## Ag2BiCu4O8 [I4/mmm, #139], (101)-oriented surface, slab: large
RPBE results
DFT (RPBE) adsorption energy for O*: 2.82 eV
ΔE_ads(OOH) at the RPBE level: 4.10 eV
E_ads(O) − E_ads(OOH) (RPBE): -1.28 eV

## Ti4Pt2C3 [P-3m1, #164], (0001)-oriented surface, slab: large
RPBE results
DFT (RPBE) adsorption energy for O*: 1.53 eV

## Cu3Au-type PtCu3, (111)-oriented surface
RPBE results
DFT (RPBE) adsorption energy for O*: 1.18 eV

## Mn2Co2GeSi [P1, #1], (101)-oriented surface
RPBE results
DFT (RPBE) adsorption energy for O*: -0.45 eV
DFT (RPBE) adsorption energy for C*: 1.64 eV
carbon adsorption energy minus oxygen adsorption energy calculated with the RPBE functional: 2.08 eV

## CsRbAg2PdTe3 [P2_1/m, #11], (001)-oriented surface
RPBE results
remark: relaxed again to a c axis 9% longer than its try's
DFT (RPBE) adsorption energy for O*: 1.55 eV

## CsTi2W8Si20N40 [Pm, #6], (010)-oriented surface, slab: large
RPBE results
DFT (RPBE) adsorption energy for O*: 3.33 eV

## YPd4Cu6Au2 [Cm, #8], (100)-oriented surface
RPBE results
DFT (RPBE) adsorption energy for O*: 0.31 eV
ΔE_ads(CO) at the RPBE level: -1.10 eV
E_ads(O) − E_ads(CO) (RPBE): 1.40 eV

## CoNi2 [R-3m, #166], (10-11)-oriented surface, slab: large
RPBE results
DFT (RPBE) adsorption energy for O*: 0.11 eV